Computed values

Rb2UF6 in Cmcm by r²SCAN (remark: the magnetic order is undecided) => largest atomic moment 1.66 μB, magnetisation 0.15 T
tetragonal manganese iron fluoride Mn2FeF6 in P42/mnm by PBE+U => formation energy -2.9 eV/atom
monoclinic potassium nickel chromium oxide KNi3CrO8 in Cm by r²SCAN => magnetic moment 0.2 μB/atom
hexagonal Ba-In-Sn compound BaInSn in P-6m2 by the RPA on formation and cohesion (on PBEsol's orbitals) (remark: from fcc In and white Sn) => formation energy by the RPA -0.62 eV per atom
cubic calcium lutetium oxide CaLu2O4 in Fd-3m, gap: HSE06 by the Bethe-Salpeter equation (on r2SCAN's bands) => binding energy of the lowest singlet exciton by the Bethe-Salpeter equation 0.479 eV, height of the first bright exciton above the lowest singlet 0.000 meV, total oscillator strength of the first bright exciton 2.98 per nm³, best-polarised oscillator strength of the first bright exciton 3.0 per nm³
tetragonal aluminum vanadium oxide AlVO4 in I-4, temperature: 800 by PET-MAD corrected by r2SCAN, by classical dynamics => mean linear thermal expansion from 300 to 800 K -20.5 10⁻⁶/K
monoclinic tungsten manganese iron boride WMn2FeB4 in Pm by r²SCAN => magnetic moment 1.0 μB/atom
tetragonal rubidium copper manganese fluoride RbCuMnF6 in P-4m2 by r2SCAN+U => formation energy -2.5 eV/atom
RaAg3(PO4)2 in C2/m by r²SCAN => calculated band gap 0.7 eV
orthorhombic barium titanium nitride BaTiN2 in Cmce by r²SCAN => magnetic moment 0.0 μB/atom
PbBr2 in P42/mnm by r2SCAN+rVV10 => magnetic moment 0.0 μB/atom
orthorhombic AgBiCl2Se in Cmcm by r²SCAN => formation energy -0.7 eV/atom